Computed values

Compound	Functional	Remark	Result
PbO(001) with an Ir(111) overlayer	r2SCAN+rVV10	this method failed a lab check: a work of adhesion's change between two substrates	interfacial cleavage energy 1.07 J m-2; effective work of adhesion min(W<sub>sep</sub>, 2γ_metal) 1.07 J m-2; Young's contact angle 129 °
MoB<sub>2</sub>(10-14) [R-3m] on Co<sub>2</sub>Si(001) [Pnma]	r2SCAN+rVV10	-	work of separation (WoS) 4.00 J m-2; minimum interfacial distance 1.98 Å; junction contact potential 0.08 eV